Simulation summary

zirconium at the Σ5 (001) twist grain boundary in body-centered cubic molybdenum, A = 0.99 nm² per solute by r2SCAN meta-GGA (remark: this method missed its lab check) -> solute binding energy at the most stable site relative to a substitutional site in bulk Mo, negative if bound -0.63 eV